Within r2SCAN, orthorhombic In$_{7}$N$_{2}$PAs$_{4}$ (#44) (at 3 GPa) is found to have a length of lattice vector a of 4.049 Å, a lattice parameter b of 4.050 Å, a c of 39.14 Å, a theoretical density of 6.016 g/cm3, a ⟨d$_{NN}$⟩ of 2.424 Å and a smallest first-neighbour distance of arsenic of 2.564 Å.

Within r2SCAN, ZnTi2O4 (Fd-3m) (+2% biaxial strain in the (111) plane) is found to have an electronic DOS in a window of about ±0.4 eV centered on the Fermi energy of 0.586 states/eV per atom, an energy difference ΔE with respect to the unstrained lattice of 5.849 meV/atom and a mean in-plane stress (negative in compression) of 4.702 GPa.

monoclinic Ti$_{2}$Ir$_{2}$SiGe (#11) (at 8 GPa) was studied in GAM, where its calculated bandgap equals 0.00 eV.

Within PET-OMat-S (machine-learned potential), RhPdNi2Si2 (P4mm) is found to have a formation energy from the elements of -0.68 eV per atom.

tetragonal AuGaS$_{2}$ (#84) was studied in PET-OMat-S (machine-learned potential), where its Voigt–Reuss–Hill shear modulus equals 4.74 GPa, its E$_{VRH}$ equals 11.65 GPa, its elastic stiffness c11 equals 14.37 GPa, its elastic stiffness c12 equals -3.92 GPa, its elastic stiffness c13 equals 3.34 GPa and its elastic stiffness c33 equals 48.64 GPa.

Mn3Pd4In (I4/mmm) (at 8 GPa) was studied in LDA (remark: not the ground state), where its calculated bandgap equals 0.00 eV.

tetragonal SiH$_{8}$ (#119) (at 2 GPa) was studied in MS1, where its reciprocal of the direction-averaged inverse hole effective mass equals 2.106 m0.

trigonal TiVSn$_{2}$S$_{8}$ (#164) (-2.4% biaxial strain in the (0001) plane) was studied in rVV10, where its out-of-plane strain normal to (0001) equals 1.943 %.

Within MACE-MPA-0 (machine-learned potential), TlSe-type InGaTe$_{2}$ (#140) (-1% biaxial strain in the (100) plane) is found to have an energy difference ΔE with respect to the unstrained lattice of 0.998 meV/atom and a mean in-plane stress (negative in compression) of -0.515 GPa.

Within PBEsol, tetragonal Fe$_{2}$CrCSn (#123) (-2% biaxial strain in the (001) plane) is found to have a cell volume per atom of 11.0 A^3/atom.

trigonal W$_{2}$VS$_{5}$Te (#156) was studied in LDA, where its electronic DOS in a window of about ±0.2 eV centered on the Fermi energy equals 0.347 states/eV per atom and its largest single-site spin moment (m$_{max}$) equals 0.000 Bohr magnetons.

trigonal Nb$_{3}$Co$_{2}$RuSi$_{3}$ (#156) was studied in PBEsol+SOC, where its electronic DOS in a window of about ±0.2 eV centered on the Fermi energy equals 0.706 states/eV per atom.

Within r2SCAN, tetragonal ScRuZn$_{5}$ (#123) (+1.2% biaxial strain in the (001) plane) (remark: doubtful) is found to have a d$_{max}$ from Sc to its first coordination shell of 3.105 Å.

tetragonal ScIrRu$_{2}$ (#123) was studied in PBEsol, where its electronic DOS in a window of about ±0.2 eV centered on the Fermi energy equals 1.166 states/eV per atom, its mean Fermi velocity ⟨v$_{F}$⟩ equals 3.996 10⁵ m/s, its Voigt–Reuss–Hill shear modulus equals 95.44 GPa, its E$_{VRH}$ equals 253.0 GPa, its elastic stiffness c11 equals 335.0 GPa and its elastic stiffness c12 equals 193.4 GPa.

Within rev-vdW-DF2, 2H-MoSSe (P63mc) is found to have a cell volume per atom of 18.7 A^3/atom.

Within r2SCAN+SOC, tetragonal La$_{2}$TaPt$_{4}$Si$_{3}$ (#115) is found to have a formation energy from the elements of -1.06 eV per atom.